amorphous SiO2 with 4.1 OH per 100 Å² of surface, reaction O-H* + HfCl4 → O-HfCl3* + HCl at a full inhibitor layer of bis(dimethylamino)dimethylsilane (bound by SiMe2(NMe2)2 + H* → SiC4H12N* + C2H7N; 2.1 per nm²), less one molecule per cell,, 1.45 nm² cell, gas at 10 Pa by transition-state theory on ωB97M-V//r²SCAN+rVV10 (remark: not checked against measurements; an unconfirmed saddle; one patch of a glass that a learned potential made; the reference layer relaxed to a lower form; the slab has a lower form; with estimated vibrations) -> log10 of the net rate per site in s⁻¹, ignoring competing reactions (150 °C) 4.0, log10 of the net rate per site in s⁻¹, ignoring competing reactions (250 °C) 4.1, log10 of the net rate per site in s⁻¹, ignoring competing reactions (350 °C) 4.0
bare molybdenum(110), reaction Mo(C6H6)2 → C12H11Mo* + H* (by C-H scission) at a full inhibitor layer of bis(dimethylamino)dimethylsilane (bound by SiMe2(NMe2)2 → SiC6H17N2* + ½ H2; 2.0 per nm²), 1.54 nm² cell, gas at 10 Pa by transition-state theory on r²SCAN+rVV10 (remark: not checked against measurements; a structure isn't fully relaxed; an unconfirmed saddle; assumes that the H is carried off; the inhibitors move aside, over an unknown barrier; with estimated vibrations) -> log10 of the net rate per site in s⁻¹, ignoring competing reactions (150 °C) -12.1, log10 of the net rate per site in s⁻¹, ignoring competing reactions (250 °C) -10.0, log10 of the net rate per site in s⁻¹, ignoring competing reactions (350 °C) -8.5
Si0.5Ge0.5(100)-(2×1) slab with one Cl adsorbed on each atom of the surface dimers, reaction Si2H6 → SiH2(SiH3)* + H* (opening one of the surface's Si-Ge bonds), 1.22 nm² cell, gas at 10 Pa by transition-state theory on r²SCAN+rVV10 (remark: this method missed its lab check on sticking probabilities; a lower path may exist; a lower, reacted state exists; one random arrangement of the alloy; the product can fall back, so it assumes a further step that takes 1 s; with estimated vibrations) -> log10 of the net rate per site in s⁻¹, ignoring competing reactions (150 °C) -20.1, log10 of the net rate per site in s⁻¹, ignoring competing reactions (250 °C) -16.2, log10 of the net rate per site in s⁻¹, ignoring competing reactions (350 °C) -14.9, log10 of the net rate per site in s⁻¹, ignoring competing reactions (450 °C) -14.6
amorphous Al2O3 with 7.2 OH per nm², reaction O-H* + MoO2Cl2 → O-MoO2Cl* + HCl at a full inhibitor layer of hexafluoroacetylacetone (enol) (bound by Hhfac + OH* → C5HO2F6* + H2O; 2.7 per nm²), 1.11 nm² cell, gas at 10 Pa by transition-state theory on r²SCAN+rVV10 (remark: not checked against measurements; one patch of a glass that a learned potential made; the slab has a lower form; with estimated vibrations) -> log10 of the net rate per site in s⁻¹, ignoring competing reactions (250 °C) -7.5, log10 of the net rate per site in s⁻¹, ignoring competing reactions (400 °C) -6.1, log10 of the net rate per site in s⁻¹, ignoring competing reactions (550 °C) -5.1